compound, case, theory, minimum optical phonon frequency ω_min at the Γ point (imaginary modes negative) [cm-1]
CrB-type tantalum monoboride, -0.8% isotropic strain within the (001) plane, r2SCAN, 174.7